DFT results

[RPBE] near-interface trivalent silicon (two Si back bonds, one O back bond), HfO2 on Si(001), 0.4 Å into the Si from interface 1, the upper (001) face of Si against HfO2, total charge 0, reaction: Si• + HF → Si-F + H (remark: one path at one site in one model; the released atom ends up bonded, not free; an end point may not be fully relaxed; not checked against measurements): relative energy of the final state (zero: separated neutral dangling bond and HF gas molecule) = -0.54 eV, reaction energy referenced to isolated reactants, with the products fully separated = 0.18 eV